With r2SCAN ΔSCF, we obtain for an In atom (neighbours O at 2.03, 2.13, 2.17 and 2.21 Å; H at 1.78 Å; nearest metal Zn at 3.01 Å; 1.78 Å from the defect) at an O vacancy holding one H (charge +1; as H on metal; the missing O was bonded to 3 In; nearest metals In at 2.0 Å, In at 2.1 Å, In at 2.3 Å, Zn at 3.1 Å and In at 3.1 Å) in InGaZnO4 with an amorphous structure (remark: not checked against measurements; a learned potential made the glass; without the cell's charged background, about 0.2 eV higher per unit of positive charge) a core-level In 3d binding-energy shift (relative to its element's mean in the defect-free film) of 0.04 eV.